Simulation summary

Calculations on Na₅NiO₄ (Pbca, #61) with r2SCAN+U yield a bulk modulus of 54 GPa.

Calculations on F₃Nb₂O₃ (C2/c, #15) with r²SCAN yield a bulk modulus of 146 GPa.

With GGA-PBEsol, we obtain for Ga₃KP₄Zn (R3m, #160) a bulk modulus of 59 GPa.

Calculations on P₄PdPt (P2₁/c, #14) with r²SCAN yield a bulk modulus of 171 GPa.

Calculations on AlNY₃ (Pm-3m, #221) with r²SCAN yield a bulk modulus of 93 GPa.

Calculations on Ti4P3S (P-6m2) with GGA-PBEsol yield a bulk modulus of 145 GPa.

With r²SCAN, we obtain for Pt₄Sb₃Sc₄Te (P-43m, #215) a bulk modulus of 114 GPa.

Calculations on AsCd₂Sb (Pca2₁, #29) with r2SCAN+rVV10 yield a bulk modulus of 55 GPa.

Calculations on BiCs₃Te₃ (P2₁3, #198) with r2SCAN+rVV10 yield a bulk modulus of 9 GPa.

Calculations on CuPd4O5 (P42/m) with r2SCAN+U yield a bulk modulus of 176 GPa.

Calculations on Sc2Ti2MoIn (P4/mmm) with GGA-PBEsol yield a bulk modulus of 98 GPa.

With r²SCAN, we obtain for MgNb2N3 (P6322) a bulk modulus of 277 GPa.

With r2SCAN+rVV10, we obtain for Br₂Ga₂MgSe₂ (R-3m, #166) a bulk modulus of 27 GPa.

With r²SCAN, we obtain for AgBaCuSiTe₄ (Cc, #9) a bulk modulus of 34 GPa.

Calculations on CoSiV₆ (Pm-3, #200) with r²SCAN yield a bulk modulus of 205 GPa.

With r2SCAN+rVV10, we obtain for BaCd₂Se₅Zn₂ (P-4m2, #115) a bulk modulus of 56 GPa.